Calculated properties

According to r²SCAN, of the electrons alone, at long wavelengths, CdZrF$_6$ (cadmium hexafluorozirconate) in R-3, no. 148 has a birefringence magnitude of 0.029 and an index of refraction (n) of 1.520. According to GGA-PBEsol, rubidium beryllium fluoride (RbBe$_2$F$_5$) in P31m, no. 157 has a highest thin-film figure of merit for energy harvesting (e31,f²/ε) of 0.1 GPa. According to DD-RSH-CAM with spin-orbit coupling, elpasolite cesium sodium indium chloride has a calculated minimum direct energy gap less the fundamental gap with the dielectric-dependent range-separated hybrid DD-RSH-CAM of 0.00 eV. At the r²SCAN level, TiNb2Ga in P42/mmc shows an atomic volume of 16.9 Å3/atom. According to anisotropic Eliashberg theory in r²SCAN, lithium platinum hydride (Li$_2$PtH$_3$) in Immm, no. 71 has a r2SCAN superconducting critical temperature from the anisotropic Eliashberg equations of 0.3 K. At the r²SCAN+rVV10 level, Pb$_3$Br$_4$Cl$_{10}$ in C2/m, no. 12 shows a magnetization M of 0.00 μB per atom. According to HSE, KAlF$_4$ (potassium aluminium tetrafluoride) in P4/mbm, no. 127 has a calculated VBM–CBM gap of 9.66 eV. According to DD-r²SCANH with spin-orbit coupling, ZnTa$_2$O$_6$ (zinc tantalate) in P4$_2$/mnm, no. 136 has an offset of the lowest direct gap above the band gap computed with DD-r²SCANH of 0.00 eV.